First-principles data

GaRh<sub>2</sub>Fe<sub>3</sub> (space group No. 164)
functional: r2SCAN
density ρ: 9.48 g/cm3
decomposition energy (negative if stable): 24 meV per atom
atomisation energy per atom: 4.96 eV atom⁻¹
total DOS at the Fermi energy: 0.32 per eV per atom

Hg<sub>3</sub>Re<sub>3</sub>Hf<sub>5</sub> (space group No. 129)
functional: r2SCAN
density ρ: 16.11 g/cm3
decomposition energy (negative if stable): 32 meV per atom
atomisation energy per atom: 5.36 eV atom⁻¹
total DOS at the Fermi energy: 0.45 per eV per atom

NiHfSb (space group No. 186)
functional: r2SCAN
density ρ: 10.76 g/cm3
decomposition energy (negative if stable): 95 meV per atom
atomisation energy per atom: 5.09 eV atom⁻¹
total DOS at the Fermi energy: 0.30 per eV per atom

PtSi<sub>15</sub>O<sub>32</sub> (space group No. 12)
functional: r2SCAN0
density ρ: 4.96 g/cm3
decomposition energy (negative if stable): 217 meV per atom

Ni(NO3)2·2H2O (space group P21/c)
functional: r2SCAN+U+rVV10
density ρ: 2.68 g/cm3
decomposition energy (negative if stable): -7 meV per atom

TiW4N6 (space group C2221)
functional: r2SCAN
density ρ: 12.46 g/cm3
decomposition energy (negative if stable): 154 meV per atom
atomisation energy per atom: 6.61 eV atom⁻¹

Na3Ta7N12 (space group C2/m)
functional: r2SCAN
density ρ: 9.48 g/cm3
decomposition energy (negative if stable): 85 meV per atom
atomisation energy per atom: 6.40 eV atom⁻¹
total DOS at the Fermi energy: 0.18 per eV per atom

Bi<sub>4</sub>GeS<sub>7</sub> (space group No. 11)
functional: vdW-DF-cx
density ρ: 6.50 g/cm3
decomposition energy (negative if stable): 37 meV per atom

Sn<sub>2</sub>CaAs<sub>2</sub> (space group No. 166)
functional: r2SCAN+rVV10
density ρ: 5.47 g/cm3
decomposition energy (negative if stable): -50 meV per atom
atomisation energy per atom: 3.68 eV atom⁻¹
total DOS at the Fermi energy: 0.06 per eV per atom

Mo<sub>14</sub>V<sub>14</sub>O<sub>76</sub>Te (space group No. 146)
functional: r2SCAN+rVV10
density ρ: 3.85 g/cm3
decomposition energy (negative if stable): 124 meV per atom
atomisation energy per atom: 5.70 eV atom⁻¹

AlGa<sub>3</sub>Cu<sub>4</sub>Te<sub>8</sub> (space group No. 5)
functional: r2SCAN+rVV10
density ρ: 5.82 g/cm3
decomposition energy (negative if stable): 0 meV per atom
atomisation energy per atom: 3.43 eV atom⁻¹

Nb<sub>6</sub>Mg<sub>3</sub>O<sub>11</sub> (space group No. 164)
functional: r2SCAN+rVV10
density ρ: 5.70 g/cm3
decomposition energy (negative if stable): -10 meV per atom
atomisation energy per atom: 6.60 eV atom⁻¹

BiAlNb<sub>6</sub> (space group No. 123)
functional: PBEsol
density ρ: 8.61 g/cm3
total DOS at the Fermi energy: 0.67 per eV per atom

BaCu3Ni3Mn(P2O7)4 (space group P2)
functional: r2SCAN+U
density ρ: 4.23 g/cm3

Ni3IrAs4Se4 (space group P1)
functional: r2SCAN
density ρ: 7.93 g/cm3
decomposition energy (negative if stable): 21 meV per atom
atomisation energy per atom: 3.93 eV atom⁻¹
total DOS at the Fermi energy: 0.33 per eV per atom

RuCo<sub>2</sub>Sc<sub>8</sub> (space group No. 12)
functional: r2SCAN+rVV10
density ρ: 4.55 g/cm3
decomposition energy (negative if stable): 42 meV per atom
atomisation energy per atom: 4.78 eV atom⁻¹
total DOS at the Fermi energy: 1.04 per eV per atom